Task: estimate the HSE06+D3 result for CIN (R3m) (at 2 GPa).
Answer: volumetric strain -19.06 %

Task: estimate the hybrid DFT (HSE06) result for Tl$_2$HgSiSe$_4$ (I$\bar{4}$2m) (at 2 GPa).
Answer: volumetric strain -6.521 %

Task: estimate the DFT (r2SCAN) result for Co2NiAl (P4/mmm) (at 3 GPa).
Answer: volumetric strain -1.528 %

Task: estimate the DFT (r2SCAN) result for GaBNP (P3m1) (at 4 GPa).
Answer: volumetric strain -2.205 %

Q: What does hybrid DFT (HSE06) give for Al$_3$NP$_2$ (P6$_3$mc) (at 7.5 GPa)?
A: The volumetric strain is -6.062 %.

Q: What does hybrid DFT (HSE06) give for Pb4SSe2Te (R3m) (at 1.5 GPa)?
A: The volumetric strain is -2.788 %.

Task: estimate the DFT (r2SCAN) result for intermetallic NiAu (P4/nmm) (at 2 GPa).
Answer: volumetric strain -1.188 %

Task: estimate the DFT (r2SCAN) result for Rh2Cu3 (I4/mmm) (at 4 GPa).
Answer: volumetric strain -1.959 %

Q: What does r2SCAN+rVV10 give for Ge$_2$STe (R3m) (at 6 GPa)?
A: The volumetric strain is -10.88 %.

Task: estimate the r2SCAN+D3(BJ) result for In$_3$Ga$_5$Se$_5$S$_3$ (P3m1) (at 3 GPa).
Answer: volumetric strain -7.520 %

Q: What does DFT (r2SCAN) give for the indium gallium sulfide In$_5$GaS$_8$ (I$\bar{4}$) (at 8 GPa)?
A: The volumetric strain is -17.34 %.

Q: What does DFT (r2SCAN) give for InGaAl2Sb4 (P-4m2) (at 3 GPa)?
A: The volumetric strain is -4.993 %.